Crystal  Case  Method  Remark  E$_{TS}$ relative to the separated reactants [eV]  Barrier height measured from the adsorbed state [eV]
OH-terminated amorphous SiO$_{2}$ (4.1 OH nm⁻²)  reaction [C6H4N3]* + MoO2Cl2 → Cl* + [C6H4N3]MoO2Cl at a full inhibitor layer of benzotriazole (bound by benzotriazole + OH* → C6H4N3* + H2O; 2.1 per nm²), less one molecule per cell,, 1.45 nm² surface unit cell  r2SCAN+rVV10  not checked against measurements; an unconfirmed saddle; one patch of a glass that a learned potential made; the reference layer relaxed to a lower form; the slab has a lower form  0.70  1.55